* Cu10Zn8InSn (I4/mmm): MACE-MPA-0 (machine-learned potential) (remark: doubtful: the cell and its end members may not have kept one structure) energy of mixing from Cu5Zn4In and Cu5Zn4Sn in the P4/mmm structure 0.143 meV/atom